Simulation summary

We ran r2SCAN on WCoB (Pnma, No. 62) and found that its density is 13.94 g/cc, its energy above the convex hull of competing phases is -18 meV per atom, its cohesive energy is 6.65 eV per atom and its DOS at EF is 0.20 per eV per atom. Experimentally, it has a density of 13.69 g/cm³.
When LiNi4Si (Cmmm, No. 65) is calculated with r2SCAN, the density is 7.26 g/cc, the energy above the convex hull of competing phases is 47 meV per atom, the cohesive energy is 4.40 eV per atom and the DOS at EF is 0.51 per eV per atom.
When BaW2O4(PO4)2 (P21/c, No. 14) is calculated with r2SCAN, the density is 5.46 g/cc, the energy above the convex hull of competing phases is -5 meV per atom and the cohesive energy is 6.01 eV per atom.
We ran r2SCAN on V7Rh (Im-3m, No. 229) and found that its density is 7.24 g/cc, its energy above the convex hull of competing phases is 20 meV per atom, its cohesive energy is 4.96 eV per atom and its DOS at EF is 1.23 per eV per atom.
We ran HSEsol on CsDyCdTe3 (Cmcm) and found that its density is 5.98 g/cc and its energy above the convex hull of competing phases is -14 meV per atom. In the lab, it shows a density of 5.956 g/cm³ (orthorhombic, calculated from X-ray cell).
When Bi3ScMo2O12 (C2/c) is calculated with r2SCAN, the density is 6.89 g/cc, the energy above the convex hull of competing phases is -9 meV per atom and the cohesive energy is 5.22 eV per atom.
When AlSiCN (P3m1, No. 156) is calculated with r2SCAN, the density is 3.24 g/cc, the energy above the convex hull of competing phases is 38 meV per atom and the cohesive energy is 6.09 eV per atom.
We ran r2SCAN+rVV10 on KSbP2S6 (P21) and found that its density is 2.82 g/cc, its energy above the convex hull of competing phases is -28 meV per atom and its cohesive energy is 3.51 eV per atom.